DFT results

Calculations on trigonal TeAsBr (space group P3m1) with PET-MAD-S 1.6+D3(BJ) (machine-learned potential) yield an elastic tensor component C44 of 12.61 GPa and a Poisson's ratio (Hill) of 0.231.

With DFT (LDA), we obtain for SrPbSSe (space group R3m) a CBM effective mass of 0.22 m_0.